PBEsol+DMFT run on rhombohedral Nb2Co3Zn2(0001) surface (#166), 6.3 Å slab finished: largest lasting moment of a d shell in the paramagnet = 0.338 μB, largest instantaneous moment of a d shell = 1.753 μB, mass enhancement of the quasiparticles = 1.330
PBEsol run on monoclinic Ca2Al3Si4 (#4), substitutional lanthanum impurity at the calcium site (LaCa) (site 1 of 2), 1-in-8 replacement finished: substitution energy = -0.63 eV